Simulation summary

Crystal	Case	Functional	Remark	Result
gas-phase reaction HfCpCl3 + HOSiH2OSiH2OH → Hf(OSiH2OSiH2OH)Cl3 + CpH	path: direct proton transfer from the second OH; second reactant: a molecular model of a pair of neighbouring silanols; surface modeled: silica	PBE0-D3(BJ)//ωB97X-D3(BJ)	not checked against measurements	enthalpy of the singlet transition state for step 2 of 2 relative to the separated reactants at 298 K 21.1 kJ/mol
product complex (PC) for the abstraction MoBr4(g) + H(g) → MoBr3(g) + HBr(g)	quartet electronic state	ωB97M-V//ωB97X-D3(BJ)	not checked against measurements	enthalpy relative to the separated reactants at 298 K -116.3 kJ/mol
m-hafnia	substitutional aluminum impurity at the hafnium site neighboring interstitial hydrogen, q = -2, point group C1	PBEsol at r2SCAN's lattice	-	⟨d(H–Hf)⟩ over 2 Hf neighbors of the defect H 2.094 angstrom; ⟨d(Al–O)⟩ over 2 O neighbors of the defect Al 1.892 angstrom
Mo(110), with half a layer of O in threefold hollows (2×1)	C atom (bonded to 3 H and S) of intact adsorbed MeSO3H, coverage 0.89 per nm²	PBEsol ΔSCF on r2SCAN+rVV10 geometries	not checked against measurements; at best metastable, as a reacted form is lower	core-level C 1s binding-energy shift (relative to C bonded to 3 H and S in gaseous MeSO3H, after adding the adsorbate-free surface's work function) -1.24 eV
CH3N(C)CHCHN(CH2)CH2 adsorbed on Ni-terminated δ-Ni2Si(100) (axes b < a < c)	-	rev-vdW-DF2	this method missed its lab check	formation energy relative to CH4(g), NH3(g) and H2(g) 7.39 eV
dissociation of aqueous [NbO(C3H2O4)(OH)(H2O)2] into H⁺ and [NbO(C3H2O4)(OH)2(H2O)]⁻	ligand, in any protonation state: malonate	LC-ωPBE-D3(BJ)/SMD//B3LYP-D4 with no outer waters and a literature proton hydration energy	the same calculation in ωB97M-V/SMD missed its lab check; the method's mean absolute error on like measurements is 4.1 log units	ionisation constant pKa at 25 °C -0.3
(-201)-oriented freestanding β-Ga2O3 (C2/m) film 6 cation layers thick	2×1 slab with H2O adsorbed on both sides, 1 per 45 Å² on each, indexed to a 12.2 × 3.0 × 5.8 Å cell	one-shot HSE06 on r2SCAN+rVV10 orbitals and geometries	not checked against measurements; sensitive to the arrangement of H; the k-mesh can miss a band edge	energy from the valence band maximum to the vacuum level (average of both surfaces) 8.29 eV; electron affinity E_vac − E_C (avg. of both sides) 4.20 eV; calculated E_g (counting any surface states) 4.1 eV
gas-phase reaction CoCp(chd) + H2 → CoH(chd) + CpH	chd: 1,3-cyclohexadiene	PBE0-D3(BJ)	not checked against measurements; the products need a change of spin; oxidative addition wasn't searched	ΔH^‡ at 298 K for one step, referenced to isolated reactants 192.1 kJ/mol; entropy of the transition state relative to the separated reactants at 298 K and 1 bar, single step -117 J/(mol K)
corundum (aluminum oxide)	interstitial platinum, charge-state-specific ground-state geometry	r²SCAN	not checked against measurements	relaxation volume for q = +2, E_F at the VBM 21.4 Å^3; Ω_rel for q = +2 with E_F at the conduction-band minimum 37.4 Å^3; dΔE_f/dε for (001) in-plane biaxial strain (positive in tension), q = +2, ε_F = 0 at the VBM -265 meV/%; dE_f/dε for uniaxial stress ∥ [100] (ε > 0 in tension, q = +2, E_F = E_VBM, min. over orientations) -152 meV/%; maximum strain derivative of the defect formation energy over orientations, uniaxial tension along [100], charge state +2, Fermi level at the VBM -52 meV/%
6-cation-layer free-standing (0001) slab of hexagonal wurtzite AlN (P63mc)	2×2 slab, Cl⁻ on the positive side and H⁺ on the negative side, each at a coverage of 2 per 33 Å²	r2SCAN+rVV10	not checked against measurements; includes the effect of the field from its faces' net charge	surface excess energy per unit area relative to the parent crystal and gaseous HCl at 0 K, averaged over both sides 1.032 J/m^2; energy relative to bulk wurtzite (P63mc) and isolated HCl at 0 K 179.0 meV per cation; formation energy per pair of surface charges from the clean film and HCl (negative when energetically favoured) -6.178 eV
gas-phase reaction [Cu(NEt2)]2 → 2 Cu(NEt2)	-	CCSD(T)//PBE0-D3(BJ)	not checked against measurements	dissociation enthalpy at 298 K 272.3 kJ/mol
CHNH2* → CNH2* + H* on the Sc/Si-terminated ScSi(010) surface (lattice constants c < a < b)	-	harmonic transition-state theory on r2SCAN+rVV10//rev-vdW-DF2	the same calculation in rev-vdW-DF2 missed its lab check on barriers; the program warned about an electronic state	log10(k_f/s⁻¹) at 200 °C 3.8; log10(k_f/s⁻¹) at 300 °C 5.4; log10(k_f/s⁻¹) at 400 °C 6.6; log10 of the reverse rate constant in s⁻¹ at 300 °C, per site at unit coverages 4.3